First-principles data

r2SCAN-D4/SMD//B3LYP-D4 with no outer waters gives the formation of [Au(C<sub>2</sub>H<sub>3</sub>N<sub>3</sub>)<sub>2</sub>]⁺ from [Au(C<sub>2</sub>H<sub>3</sub>N<sub>3</sub>)(H<sub>2</sub>O)]⁺ and C<sub>2</sub>H<sub>3</sub>N<sub>3</sub> in aqueous solution with release of H<sub>2</sub>O (ligand, in any protonation state: 1,2,4-triazole) (remark: the same calculation in ωB97M-V/SMD missed its lab check; the method's mean absolute error on like measurements is 10.1 log units) a log K for binding at 25 °C of 8.7.

r2SCAN-D4/SMD//B3LYP-D4 with 12 explicit outer waters predicts that the aqueous equilibrium [Au(H2O)2]⁺ + Br⁻ ⇌ [AuBr(H2O)] + H2O (remark: the same calculation in ωB97M-V/SMD missed its lab check; the method's mean absolute error on like measurements is 2.9 log units) has a log K for binding at 25 °C of 9.2.

ωB97M-V/SMD//B3LYP-D4 with no outer waters gives the aqueous equilibrium [Mg(H2O)6]²⁺ + Br⁻ ⇌ [MgBr(H2O)5]⁺ + H2O (remark: this method missed its lab check; the method's mean absolute error on like measurements is 9.3 log units) a log K for binding at 25 °C of 2.5 and a ΔG°_rxn(25 °C) of -14.5 kJ/mol.

LC-ωPBE-D3(BJ)/SMD//B3LYP-D4 with no outer waters gives the equilibrium [Sc(H<sub>2</sub>O)<sub>7</sub>]³⁺ + C<sub>6</sub>H<sub>5</sub>O<sub>7</sub>³⁻ ⇌ [Sc(C<sub>6</sub>H<sub>5</sub>O<sub>7</sub>)(H<sub>2</sub>O)<sub>4</sub>] + 3 H<sub>2</sub>O in aqueous solution (ligand, in any protonation state: citrate) (remark: the same calculation in ωB97M-V/SMD missed its lab check; the method's mean absolute error on like measurements is 10.4 log units) a log K for binding at 25 °C of 33.2.

ωB97M-V/SMD//B3LYP-D4 with 12 explicit outer waters plus a DLPNO-CCSD(T) correction found without them gives the aqueous equilibrium [Sc(H2O)7]³⁺ + Br⁻ ⇌ [ScBr(H2O)5]²⁺ + 2 H2O (remark: the same calculation in ωB97M-V/SMD missed its lab check; the method's mean absolute error on like measurements is 2.3 log units; a species may have a lower form) a log K for binding at 25 °C of 2.3.

r2SCAN-D4/SMD//B3LYP-D4 with no outer waters gives the formation of [Bi(H<sub>3</sub>SiO<sub>4</sub>)<sub>2</sub>(H<sub>2</sub>O)<sub>3</sub>]⁺ from [Bi(H<sub>3</sub>SiO<sub>4</sub>)(H<sub>2</sub>O)<sub>7</sub>]²⁺ and H<sub>3</sub>SiO<sub>4</sub>⁻ with release of 4 H<sub>2</sub>O in aqueous solution (ligand, in any protonation state: silicate) (remark: the same calculation in ωB97M-V/SMD missed its lab check; the method's mean absolute error on like measurements is 10.1 log units) a log K for binding at 25 °C of 17.2.

DLPNO-CCSD(T)/CBS//B3LYP-D4 plus ωB97M-V/SMD solvation with no outer waters predicts that the aqueous-phase ligand exchange equilibrium [Bi(NH<sub>3</sub>)<sub>2</sub>(H<sub>2</sub>O)<sub>6</sub>]³⁺ + NH<sub>3</sub> ⇄ [Bi(NH<sub>3</sub>)<sub>3</sub>(H<sub>2</sub>O)<sub>5</sub>]³⁺ + H<sub>2</sub>O (remark: the same calculation in ωB97M-V/SMD missed its lab check; the method's mean absolute error on like measurements is 9.5 log units) has a log K for binding at 25 °C of 4.4.

PBE0-D3(BJ)/SMD//B3LYP-D4 with 12 explicit outer waters gives the reaction [Ce(C<sub>2</sub>O<sub>4</sub>)(H<sub>2</sub>O)<sub>7</sub>]⁺ + C<sub>2</sub>O<sub>4</sub>²⁻ ⇌ [Ce(C<sub>2</sub>O<sub>4</sub>)<sub>2</sub>(H<sub>2</sub>O)<sub>4</sub>]⁻ + 3 H<sub>2</sub>O in aqueous solution (ligand, in any protonation state: oxalate) (remark: the same calculation in ωB97M-V/SMD missed its lab check; the method's mean absolute error on like measurements is 3.3 log units) a log K for binding at 25 °C of 5.6.

LC-ωPBE-D3(BJ)/SMD//B3LYP-D4 with no outer waters gives [Pd(NO<sub>3</sub>)(H<sub>2</sub>O)<sub>3</sub>]⁺(aq) + NO<sub>3</sub>⁻(aq) ⇌ [Pd(NO<sub>3</sub>)<sub>2</sub>(H<sub>2</sub>O)<sub>2</sub>](aq) + H<sub>2</sub>O (ligand, in any protonation state: nitrate) (remark: the same calculation in ωB97M-V/SMD missed its lab check; the method's mean absolute error on like measurements is 10.4 log units) a log K for binding at 25 °C of 1.5.

ωB97M-V/C-PCM//B3LYP-D4 with no outer waters predicts that the aqueous equilibrium [La(H2O)9]³⁺ + SO4²⁻ ⇌ [La(SO4)(H2O)8]⁺ + H2O (ligand, in any protonation state: sulfate) (remark: the same calculation in ωB97M-V/SMD missed its lab check) has a log K for binding at 25 °C of 16.8.

LC-ωPBE-D3(BJ)/SMD//B3LYP-D4 with no outer waters gives the aqueous reaction [Ru(C<sub>3</sub>H<sub>2</sub>O<sub>4</sub>)<sub>2</sub>(H<sub>2</sub>O)<sub>2</sub>]⁻ + C<sub>3</sub>H<sub>2</sub>O<sub>4</sub>²⁻ → [Ru(C<sub>3</sub>H<sub>2</sub>O<sub>4</sub>)<sub>3</sub>]³⁻ + 2 H<sub>2</sub>O (ligand, in any protonation state: malonate) (remark: the same calculation in ωB97M-V/SMD missed its lab check; the method's mean absolute error on like measurements is 10.4 log units) a log K for binding at 25 °C of 13.3.

LC-ωPBE-D3(BJ)/SMD//B3LYP-D4 with no outer waters predicts that the aqueous-phase ligand exchange [Ru(C<sub>3</sub>H<sub>2</sub>O<sub>4</sub>)(H<sub>2</sub>O)<sub>4</sub>] + C<sub>3</sub>H<sub>2</sub>O<sub>4</sub>²⁻ → [Ru(C<sub>3</sub>H<sub>2</sub>O<sub>4</sub>)<sub>2</sub>(H<sub>2</sub>O)<sub>2</sub>]²⁻ + 2 H<sub>2</sub>O (ligand, in any protonation state: malonate) (remark: the same calculation in ωB97M-V/SMD missed its lab check; the method's mean absolute error on like measurements is 10.4 log units) has a log K for binding at 25 °C of 10.7.